{"compound": "In2Ag2SiSe6", "space_group": "Cc", "system": "point defect Ti_In (site 1 of 2), substitution level 1/8", "method": "r2SCAN meta-GGA", "cell parameter a [Å]": 12.72, "cell parameter along the b axis [Å]": 7.507, "cell length c [Å]": 12.80, "mean distance between the dopant and its 4 nearest neighbours [Å]": 2.532, "volumetric strain based on volume per atom [%]": -0.875}
{"compound": "Ba2Mg2Sb2O", "space_group": "P63/mmc", "system": "neutral Mg vacancy, 42-atom cell", "method": "r2SCAN meta-GGA", "remark": "doubtful: the moment doesn't fit the electron count, so bands are partly filled on this k-mesh", "total spin moment m_s of the cell [μ_B]": 1.333, "highest spin moment of any atom [μ_B]": 0.147}